lanthanum gold bromide La4AuBr5 (C2/m)
functional: vdW-DF2
remark: doubtful: it includes the strain energy of another functional's geometry
formation energy per atom: -1.72 eV per atom

sodium molybdenum fluoride NaMoF6 (Fm-3m), (001)-oriented surface, 8.4 Å film
functional: hybrid DFT (HSE06)
maximum local spin moment: 0.593 μ_B